r²SCAN+D4 gives (HF)2(ClF3) in Cm, #8 a mass per unit volume of 2.10 g/cc and a formation energy with respect to competing phases of 38 meV atom⁻¹.
DFT (r2SCAN) predicts that CaRuBH in P4/nmm, #129 has a magnetic moment per atom of 0.00 μB per atom.
DFT (LDA) predicts that chromium aluminum carbide MAX phase has an inverse absorption coefficient α⁻¹ at 30.4 nm from time-dependent density functional theory of 36.7 nm, an inverse absorption coefficient α⁻¹ at 58.4 nm from time-dependent density functional theory of 10.3 nm, a reflectivity at 30.4 nm (TDDFT) of 0.34 % and a reflectivity at 58.4 nm (TDDFT) of 15.0 %.
DFT (r2SCAN) predicts that Tc2Al3 in P-3m1, #164 has a mass per unit volume of 5.59 g/cc and a total DOS at the Fermi energy of 0.80 per eV per atom. As measured, it has a density of 6.022 g/cm³ (X-ray).
r²SCAN, for the best-conducting or the mean polarisation predicts that BaIrIn2Pb2 in Pmma, #51 has a lowest plasmon energy (best-conducting or mean polarization) of 11.72 eV.
DFT (r2SCAN) gives Sc2IrIn in P4/mmm, #123 a mass per unit volume of 8.42 g/cc, an atomization energy per atom of 5.23 eV/atom and a total DOS at the Fermi energy of 0.508 per eV per atom.
DFT (r2SCAN) predicts that Ba2MoO5 in Pna2_1, #33 has an E_f of -2.82 eV/atom.
DFT (r2SCAN) gives MgCdGeSe4 in Pnma, #62 a cell volume per atom of 25.0 Å³/atom.